Calculated properties

Crystal	System	Method	Remark	Result
hydroxylated (-111)-oriented monoclinic ZrO2 surface with 4.5 × 10¹⁴ bridging OH/cm²	band of the Hf-O stretch of O bonded to Hf and Zr (one mode per cell) at the reacting site after the step O-HfCl3* + H2O → O-HfCl2(OH)* + HCl (earlier: HfCl4 binds at O-H and loses Cl as HCl), cell area 1.3 nm²	r2SCAN+rVV10	not checked against measurements; the product may have lower forms	surface-normal component of the infrared intensity per cell 7.5 km/mol
bare Mo(110) surface	band of the wag of H bonded to Mo and Si (one mode per cell) at the reacting site before the step SiH2* → SiH* + H* (earlier: SiH4 dissociates at its bond to H, then the fragment gives H to the face), cell area 1.1 nm²	PBEsol	not checked against measurements	surface-normal component of the infrared intensity per cell 0.0 km/mol
OH-terminated α-cristobalite SiO2(101) with 4.9 single Si-OH groups per nm²	band of the Si-O stretch of OH bonded to Si (mixed with the bend of OH bonded to Si; the lower in wavenumber of 2 such; 2 modes per cell) at the reacting site after the step O-H* + SiMe3(OEt) → O-SiMe2(OEt)* + CH4, cell area 1.6 nm²	PBEsol	not checked against measurements; the product may have lower forms	surface-normal component of the infrared intensity per cell 220 km/mol
hydroxylated α-Al2O3(0001) surface with 15.3 bridging OH groups per nm²	band of the umbrella of CH3 bonded to O (mixed with the antisymmetric deformation of CH3 bonded to O; 2 modes per cell) at the reacting site after the step O-H* + SiPh(OMe)3 → O-SiPh(OMe)2* + MeOH, cell area 1.4 nm²	PBEsol	not checked against measurements; the product may have lower forms; rough, from few k-points	sum of the two in-plane components of the infrared intensity per cell 6.3 km/mol
Ge(100)-(2×1), with one SH and one H on each dimer, and every SH on the same side of the row	band of the torsion of CH3 bonded to N (mixed with the skeletal bend at Hf bonded to three N and S; 2 modes per cell) at the reacting site after the step S-H* + Hf(NMe2)4 → S-Hf(NMe2)3* + HNMe2, 1.3 nm² cell	PBEsol	not checked against measurements; the product may have lower forms; rough, from few k-points	sum of the two in-plane components of the infrared intensity per cell 28 km/mol
Si(110) surface with all other sites capped by H	band of the bend of SiH bonded to Ge and two Si (2 modes per cell) beside the reacting site before the step Si2H6(g) → Si2H5* + H* (at two bonded surface atoms (bare Ge and bare Ge)), cell area 1.3 nm²	r2SCAN+rVV10	not checked against measurements	surface-normal component of the infrared intensity per cell 1.3 km/mol
NH2/NH-terminated β-Si3N4(0001) (6.0 NH2 nm⁻², 6.0 NH nm⁻²)	band of the antisymmetric Si-N stretch of NH bonded to two Si (one mode per cell) at the reacting site after the step N-H* + HfBr4 → N-HfBr3* + HBr, cell area 1.5 nm²	PBEsol	not checked against measurements; the product may have lower forms	surface-normal component of the infrared intensity per cell 8.5 km/mol
bare Al(111) surface	band of the skeletal bend at C bonded to Mo and O (mixed with the skeletal bend at Mo bonded to three Al and five C; the 3rd highest in wavenumber of 4 such; 2 modes per cell) at the reacting site after the step Mo(CO)6 → Mo(CO)5* + CO*, cell area 1.1 nm²	r2SCAN+rVV10	not checked against measurements; the product may have lower forms	surface-normal component of the infrared intensity per cell 0.0 km/mol
bare Ru(0001)	band of the symmetric B-Cl stretch of Cl bonded to B and Ru (mixed with the Ru-B stretch of B bonded to two Cl and three Ru; one mode per cell) at the reacting site after the step BCl3 → BCl2* + Cl*, 1.0 nm² cell	rev-vdW-DF2	not checked against measurements; the product may have lower forms	surface-normal component of the infrared intensity per cell 2.2 km/mol
hydroxylated monoclinic HfO2(-111), with 2.3 terminal OH and 2.3 bridging OH per nm²	band of the O-H stretch of OH bonded to Hf and Mo (one mode per cell) at the reacting site after the step O-MoF5* + H2O → O-MoF4(OH)* + HF (earlier: MoF6 binds at O-H and loses F as HF), 1.3 nm² cell	PBEsol	not checked against measurements; other bonds also changed, which the equation doesn't show; the product may have lower forms; rough, from few k-points	sum of the two in-plane components of the infrared intensity per cell 60 km/mol
bare W(110) surface	band of the antisymmetric W-O stretch of O bonded to Mo and two W (one mode per cell) at the reacting site before the step MoO2Cl* → MoO2* + Cl* (earlier: MoO2Cl2 dissociates at its bond to Cl), cell area 1.1 nm²	PBEsol	not checked against measurements; other bonds also changed, which the equation doesn't show	surface-normal component of the infrared intensity per cell 0.6 km/mol
amorphous InGaZnO4 slab bearing 6.9 OH per square nanometer of surface	band of the umbrella of CH3 bonded to Ga (2 modes per cell) at the reacting site before the step O-GaMe2* + H2O → O-GaMe(OH)* + CH4 (earlier: GaMe3 binds at O-H and loses Me as CH4), cell area 1.2 nm²	r2SCAN+rVV10	not checked against measurements; one small patch, and a learned potential made the glass	surface-normal component of the infrared intensity per cell 3.1 km/mol